[r²SCAN ΔSCF] zinc-blende GaP, pair made of a Te substitutional on P and a N substitutional on P, charge +1, atom: Te with 4 Ga at 2.63 to 2.67 Å, part of the defect (remark: such values missed their lab check, which had only other elements; one k-point can split like atoms by about 0.3 eV): Te 3d BE shift referenced to the tellurium-on-phosphorus defect with charge +1 = -0.03 eV, initial-state contribution to the Te 3d core-level shift relative to substitutional Te on the P site in charge state +1 = -0.03 eV, Te 3d XPS shift due to final-state effects (referenced to tellurium substituting for phosphorus in the +1 charge state) = 0.00 eV